DFT results

When a (001)-oriented rock-salt MgO/ZnO superlattice (2 + 1 cation monolayers per repeat, unstressed cell, I4/mmm, pseudocubic axes (a ≤ b), single domain, 0 K, clamped (fixed strain)) is calculated with DFT-LDA (remark: not checked against measurements; r2SCAN+rVV10 misses the rise in permittivity seen in real (Be,Mg)O films), the finite-field dielectric constant along the stacking direction between ±1 MV/cm is 12.3, the field-induced out-of-plane polarization at 1 MV/cm is 1.00 μC/cm2 and the energy storage density (ESD) for a cross-plane field of 1 MV/cm is 0.50 J/cm³.

When rutile TiO2 codoped with 1 Be_Ti and 1 W_Ti per 16 f.u. (energetically most favorable arrangement found, no external stress, P1 space group, axes of the rutile parent cell with a ≤ b, single-domain fixed-cell response at 0 K) is calculated with GGA-PBEsol (remark: the same calculation in r2SCAN+rVV10 missed its lab check; the rutile cell is partly reconstructed; the rutile cell can't hold a distortion that may lower it; the cell is polar, so this may be a frozen ferroelectric's response; undoped rutile TiO2 comes out much too soft), the large-signal permittivity along c over ±1 MV/cm is 178, the polarization change ΔP from 0 to 1 MV/cm along the stiffer of the ±c directions is 14.93 μC/cm2, the energy storage density at 1 MV/cm in the stiffer direction along the c axis is 6.41 J/cm³, the electric polarisation induced by a 1 MV/cm field in the more polarisable sense of the c axis is 16.38 μC/cm2 and the stored energy density at 1 MV/cm along c (softer field polarity) is 7.40 J/cm³.

When anatase-type TiO2 with Ti-site co-doping by 1 In and 1 V per 16 formula units (lowest-energy arrangement identified, zero stress, space group P1, ideal anatase setting with a ≤ b, monodomain, clamped (constant-strain) response at 0 K) is calculated with GGA-PBEsol (remark: the same calculation in r2SCAN+rVV10 missed its lab check; the cell is polar, so this may be a frozen ferroelectric's response), the effective k value along a over ±1 MV/cm is 74.2, the polarization change ΔP along a under 1 MV/cm applied in the dielectrically stiffer sense is 5.99 μC/cm2, the energy storage density at 1 MV/cm along the a axis, in the stiffer sense is 2.56 J/cm³, the P_ind at 1 MV/cm along the more polarizable of +a and −a is 6.96 μC/cm2 and the energy-storage density W at E = 1 MV/cm (E ∥ a, softer sense) is 2.83 J/cm³.

We ran DFT-LDA on perovskite BaZrO3 with 2 Bi for Ba and 1 Ba vacancy in 8 formula units (lowest arrangement found, stress-free, space group P4mm, pseudocubic axes a ≤ b ≤ c, single domain at 0 K and fixed strain) (remark: not checked against measurements) and found that its differential permittivity along b averaged over fields from −1 to +1 MV/cm is 30.4, its induced dipole moment per unit volume along b in a 1 MV/cm field is 2.61 μC/cm2 and its energy stored per unit volume in a 1 MV/cm field parallel to b is 1.29 J/cm³.